MnCa$_{2}$O$_{4}$ (I4$_{1}$/acd, tetragonal); r²SCAN+U; mean force-constant self-term for Ca: 125 N/m; mean force-constant self-term for Mn: 468 N/m; mean force-constant self-term for O: 195 N/m